Simulation summary

Mg2SnGeN4 in #7, +2% [001] uniaxial strain by PET-MAD-S 1.6 (machine-learned potential) → energy difference ΔE with respect to the unstrained lattice 2.977 meV atom⁻¹, uniaxial stress σ (positive in tension) 3.805 GPa
In4S5Se in C2, +1.6% biaxial strain in the (010) plane by DFT-PBE → energy difference ΔE with respect to the unstrained lattice 2.791 meV atom⁻¹, mean biaxial stress (tension positive) 1.345 GPa
Al2PAs in R3m, +0.75% biaxial strain in the (0001) plane by MACE-MPA-0 (machine-learned potential) → energy difference ΔE with respect to the unstrained lattice 1.366 meV atom⁻¹, mean biaxial stress (tension positive) 1.318 GPa
WTi3O8 in #21, (010) biaxial strain, ε = +3% by SevenNet-l3i5 (machine-learned potential) → energy difference ΔE with respect to the unstrained lattice 16.26 meV atom⁻¹, mean biaxial stress (tension positive) 7.250 GPa
Ce3TaO6Cl3 in #176, (0001) plane strained biaxially by +2.4%, remaining dimensions unchanged by PET-OMat-S (machine-learned potential) → energy difference ΔE with respect to the unstrained lattice 7.274 meV atom⁻¹, mean biaxial stress (tension positive) 2.467 GPa
ordered Mg0.5Zn0.5O in #115, (001) biaxial strain, ε = -3% by DFT (r2SCAN) → energy difference ΔE with respect to the unstrained lattice 7.811 meV atom⁻¹, mean biaxial stress (tension positive) -3.650 GPa
PtPdSe4 in #14, (001) biaxial strain, ε = +3% by rev-vdW-DF2 (remark: doubtful) → energy difference ΔE with respect to the unstrained lattice 10.55 meV atom⁻¹
ordered Sn0.25Si0.75O2 in #65, -1.6% [001] uniaxial strain by DFT (LDA) → energy difference ΔE with respect to the unstrained lattice 3.810 meV atom⁻¹, uniaxial stress σ (positive in tension) -8.709 GPa
ordered Si0.5Ge0.5 in #25, (001) biaxial strain, ε = +1.6% by DFT-PBE → energy difference ΔE with respect to the unstrained lattice 4.685 meV atom⁻¹, mean biaxial stress (tension positive) 2.155 GPa
RbCaInP2 in #115, (001) biaxial strain, ε = -1.2% by DFT-PBE → energy difference ΔE with respect to the unstrained lattice 1.937 meV atom⁻¹, mean biaxial stress (tension positive) -0.743 GPa
ordered Si2.5Ge0.5N4 in #6, (001) biaxial strain, ε = +4.5% by MACE-MPA-0 (machine-learned potential) → energy difference ΔE with respect to the unstrained lattice 53.22 meV atom⁻¹, mean biaxial stress (tension positive) 16.13 GPa
ordered PdSe0.75S1.25 in #146, (10-10) biaxial strain, ε = +1% by DFT-PBEsol → energy difference ΔE with respect to the unstrained lattice 1.062 meV atom⁻¹, mean biaxial stress (tension positive) 1.076 GPa
HfPtS2Se2 in #10, [001]–[010] shear strain: +1.12% by r2SCAN+rVV10 → energy difference ΔE with respect to the unstrained lattice 0.321 meV atom⁻¹, shear stress σs 0.412 GPa
ordered Zr0.5Ti0.5O2 in #65, +3% [001] uniaxial strain by DFT-PBEsol → energy difference ΔE with respect to the unstrained lattice 10.42 meV atom⁻¹, uniaxial stress σ (positive in tension) 9.658 GPa
Ba2ZrPbO6 in #225, (111) plane strained biaxially by +2%, remaining dimensions unchanged by DFT-PBEsol → energy difference ΔE with respect to the unstrained lattice 11.10 meV atom⁻¹, mean biaxial stress (tension positive) 6.002 GPa
SrIr2 in #227, (001) biaxial strain, ε = -1% by MACE-MPA-0 (machine-learned potential) → energy difference ΔE with respect to the unstrained lattice 2.687 meV atom⁻¹, mean biaxial stress (tension positive) -2.252 GPa